r2SCAN+rVV10 predicts that the reaction O-H* + Ru(EtCp)(NC4H4) → O-Ru(NC4H4)* + EtCpH (Ru(EtCp)(NC4H4) = (ethylcyclopentadienyl)(pyrrolyl)ruthenium) on OH-terminated amorphous SiO2 (4.1 OH nm⁻²) (1.45 nm² cell) (remark: one patch of a glass that a learned potential made; the reference surface relaxed to a lower form; the slab has a lower form) has a Bader charge of the reacting O atom at the transition state of -1.56 e, a Bader charge of the reacting H atom at the transition state of 0.08 e and a Bader charge of the reacting Ru atom at the transition state of 0.83 e.